Simulation summary

Crystal, Symmetry, Theory, B0 [GPa]
Sr2RuTaO6, "P2_1/c, no. 14", r²SCAN, 185
K9Hg5TlTe5, I-4, r²SCAN, 17
Zr2O3S, "P2_1, no. 4", r²SCAN, 127
Ta4PtC4, "I4/m, no. 87", GGA-PBEsol, 248
Rb4Sn2Te7, "C2/c, no. 15", r2SCAN+rVV10, 13
TmV17B36, "P6/mmm, no. 191", GGA-PBEsol, 292
ThTe2, P-62m, r2SCAN+D4, 70
Ba5Ta4O14, "C2/m, no. 12", r²SCAN, 112